Calculated properties

DFT-PBE predicts that RuTeSe [P213, no. 198] has an atomic volume of 20 Å³ per atom.
DFT-PBEsol gives VZn3 [Pm-3m, no. 221] a DOS near EF (about ±0.4 eV) of 0.498 states/eV per atom.